TiCu2 (Cmcm), +1.5% uniaxial strain along [001], other dimensions held by DFT-PBEsol → calculated VBM–CBM gap 0.00 eV
triclinic C7H5Br2NO2 (P-1), +1.5% uniaxial strain along [001] by MN12-SX → calculated VBM–CBM gap 3.70 eV
trigonal C5Si2Ta2Ti (P3m1), P3m1 order with 10% unlike pairs by DFT-HSE06 → calculated VBM–CBM gap 0.00 eV
orthorhombic Au5In2Ni (Pmm2) by DFT-r2SCAN → calculated VBM–CBM gap 0.00 eV